Calculated properties

With HSE06 ΔSCF on r²SCAN geometries, we obtain for an In atom (with a share of the trapped electrons; neighbours O at 2.10, 2.20, 2.23 and 2.45 Å; nearest metal In at 2.93 Å; 1.74 Å from the defect) at an O vacancy holding one H (charge -1; as H on metal; the missing O was bonded to 3 In; nearest metals In at 1.7 Å, In at 1.9 Å, In at 2.4 Å, Ga at 3.4 Å and In at 3.4 Å) in amorphous In-Ga-O with In:Ga = 1:1 (remark: not checked against measurements; a learned potential made the glass; metals trap two of the electrons, and in HSE06 such forms are almost never as stable as charge +1; without the cell's charged background, about 0.2 eV higher per unit of positive charge) a core-level In 3d binding-energy shift (relative to its element's mean in the defect-free film) of -0.24 eV.
With LAK ΔSCF on r²SCAN geometries, we obtain for an In atom (neighbours O at 2.04, 2.07, 2.13 and 2.14 Å; nearest metal Ga at 3.05 Å; 2.18 Å from the defect) at an O vacancy (charge +2; the missing O was bonded to 1 In, 1 Ga and 1 Zn; nearest metals Ga at 1.8 Å, Zn at 1.8 Å, In at 2.2 Å, Zn at 2.8 Å and Zn at 3.3 Å) in low-density amorphous InGaZnO4 (5.53 g/cm³) (remark: not checked against measurements; a learned potential made the glass; without the cell's charged background, about 0.2 eV higher per unit of positive charge) a core-level In 3d binding-energy shift (relative to its element's mean in the defect-free film) of 0.71 eV.
Calculations on an In atom (with a share of the trapped electrons; neighbours O at 2.10, 2.13 and 2.27 Å; nearest metal In at 2.98 Å; 2.0 Å from the defect) at an O vacancy holding one H (charge -1; as H on metal; the missing O was bonded to 4 In; nearest metals In at 1.9 Å, In at 2.0 Å, In at 2.3 Å, In at 2.3 Å and Ga at 3.5 Å) in amorphous In-Ga-Zn-O (In:Ga:Zn = 3:1:2) with LAK ΔSCF on r²SCAN geometries (remark: not checked against measurements; a learned potential made the glass; metals trap two of the electrons, and in HSE06 such forms are almost never as stable as charge +1; without the cell's charged background, about 0.2 eV higher per unit of positive charge) yield a core-level In 3d binding-energy shift (relative to its element's mean in the defect-free film) of -0.17 eV.
With r²SCAN ΔSCF, we obtain for an In atom (with a share of the trapped electrons; neighbours O at 2.12, 2.17, 2.17, 2.33 and 2.47 Å; nearest metal In at 3.16 Å; 2.07 Å from the defect) at an O vacancy (charge 0; the missing O was bonded to 3 In and 1 Zn; nearest metals In at 1.7 Å, In at 2.1 Å, Zn at 2.3 Å, In at 2.4 Å and Zn at 3.3 Å) in amorphous In-Ga-Zn-O (In:Ga:Zn = 4:1:1) (remark: not checked against measurements; a learned potential made the glass; it may ionize in a larger cell) a core-level In 3d binding-energy shift (relative to its element's mean in the defect-free film) of -0.05 eV.
Calculations on an In atom (with a share of the trapped electrons; neighbours O at 2.10, 2.16 and 2.19 Å; nearest metal In at 2.85 Å; 3.41 Å from the defect) at interstitial H (charge -1; as a hydroxyl; nearest metals In at 2.7 Å, In at 2.8 Å, In at 2.9 Å, In at 3.0 Å and In at 3.1 Å) in am-In2O3 with LAK ΔSCF on r²SCAN geometries (remark: not checked against measurements; a learned potential made the glass; it may ionize in a larger cell; metals trap two of the electrons, and in HSE06 such forms are almost never as stable as charge +1; without the cell's charged background, about 0.2 eV higher per unit of positive charge) yield a core-level In 3d binding-energy shift (relative to its element's mean in the defect-free film) of -0.25 eV.
With LAK ΔSCF on r²SCAN geometries, we obtain for an In atom (with a share of the trapped electrons; neighbours O at 2.12, 2.13, 2.27, 2.48 and 2.52 Å; nearest metal In at 2.98 Å; 3.8 Å from the defect) at interstitial H (charge -1; as a hydroxyl; nearest metals In at 2.6 Å, In at 2.8 Å, In at 2.8 Å, In at 2.9 Å and Ga at 3.0 Å) in amorphous In-Ga oxide (In:Ga = 3:1) (remark: not checked against measurements; a learned potential made the glass; the structure isn't a minimum in HSE06; it may ionize in a larger cell; metals trap two of the electrons, and in HSE06 such forms are almost never as stable as charge +1; includes a lasting rearrangement of the glass; without the cell's charged background, about 0.2 eV higher per unit of positive charge) a core-level In 3d binding-energy shift (relative to its element's mean in the defect-free film) of -0.26 eV.
With r²SCAN ΔSCF, we obtain for a metal with a share of the trapped electrons at an O vacancy holding one H (charge -1; with two electrons trapped on metals) in amorphous In-Ga-Zn-O (In:Ga:Zn = 2:1:3) (remark: not checked against measurements; a learned potential made the glass; without the cell's charged background, about 0.2 eV higher per unit of positive charge; some sites may ionize in a larger cell; some sites include a lasting rearrangement of the glass; most sites are probably less stable than at charge +1) a core-level In 3d binding-energy shift (relative to its element's mean in the defect-free film, mean over 8 sites where that is In) of -0.20 eV, a core-level In 3d binding-energy shift (relative to its element's mean in the defect-free film, lowest of 8 sites where that is In) of -0.43 eV and a core-level In 3d binding-energy shift (relative to its element's mean in the defect-free film, highest of 8 sites where that is In) of 0.09 eV.
Calculations on an In atom (neighbours O at 2.12, 2.13, 2.14, 2.17, 2.28 and 2.32 Å; nearest metal In at 3.05 Å; 2.68 Å from the defect) at interstitial H (charge +1; as a hydroxyl; nearest metals In at 2.6 Å, Zn at 2.7 Å, In at 2.7 Å, Ga at 2.7 Å and In at 2.8 Å) in amorphous In-Ga-Zn-O (In:Ga:Zn = 3:1:1) with r²SCAN ΔSCF (remark: not checked against measurements; a learned potential made the glass; without the cell's charged background, about 0.2 eV higher per unit of positive charge) yield a core-level In 3d binding-energy shift (relative to its element's mean in the defect-free film) of 0.25 eV.
Calculations on an In atom (with a share of the trapped electrons; neighbours O at 2.12, 2.27, 2.29, 2.34 and 2.36 Å; nearest metal Zn at 2.84 Å; 2.01 Å from the defect) at an O vacancy (charge 0; the missing O was bonded to 3 In; nearest metals In at 2.0 Å, Zn at 2.2 Å, In at 2.4 Å, In at 2.5 Å and In at 2.9 Å) in amorphous In-Ga-Zn-O (In:Ga:Zn = 5:1:3) with LAK ΔSCF on r²SCAN geometries (remark: not checked against measurements; a learned potential made the glass; the structure isn't a minimum in HSE06; it may ionize in a larger cell) yield a core-level In 3d binding-energy shift (relative to its element's mean in the defect-free film) of -0.67 eV.
With LAK ΔSCF on r²SCAN geometries, we obtain for an In atom (neighbours O at 2.08, 2.17, 2.23 and 2.24 Å; H at 1.87 Å; nearest metal Zn at 3.32 Å; 1.87 Å from the defect) at an O vacancy holding one H (charge +1; as H on metal; the missing O was bonded to 2 In and 1 Ga; nearest metals In at 2.1 Å, In at 2.4 Å, Zn at 2.6 Å, Ga at 2.7 Å and Zn at 3.1 Å) in amorphous In-Ga-Zn oxide (In:Ga:Zn = 2:1:1) (remark: not checked against measurements; a learned potential made the glass; without the cell's charged background, about 0.2 eV higher per unit of positive charge) a core-level In 3d binding-energy shift (relative to its element's mean in the defect-free film) of 0.34 eV.
With LAK ΔSCF on r²SCAN geometries, we obtain for a metal with a share of the trapped electrons at interstitial H (charge -1; with two electrons trapped on metals) in amorphous In-Ga-O with In:Ga = 1:2 (remark: not checked against measurements; a learned potential made the glass; without the cell's charged background, about 0.2 eV higher per unit of positive charge; some sites may ionize in a larger cell; most sites include a lasting rearrangement of the glass; most sites are probably less stable than at charge +1) a core-level In 3d binding-energy shift (relative to its element's mean in the defect-free film, mean over 12 sites where that is In) of -0.44 eV, a core-level In 3d binding-energy shift (relative to its element's mean in the defect-free film, lowest of 12 sites where that is In) of -0.99 eV, a core-level In 3d binding-energy shift (relative to its element's mean in the defect-free film, highest of 12 sites where that is In) of 0.32 eV, a core-level In 3d binding-energy shift (relative to its element's mean in the defect-free film, mean over the 3 sites where it's bonded to 3 O) of -0.17 eV, a core-level In 3d binding-energy shift (relative to its element's mean in the defect-free film, mean over the 5 sites where it's bonded to 4 O) of -0.52 eV and a core-level In 3d binding-energy shift (relative to its element's mean in the defect-free film, mean over the 3 sites where it's bonded to 5 O) of -0.56 eV.